First-principles data

| Compound | Space group | Theory | Heat of formation [eV atom⁻¹] |
|---|---|---|---|
| LaNi2Sb2 | P4/nmm | r2SCAN meta-GGA | -0.74 |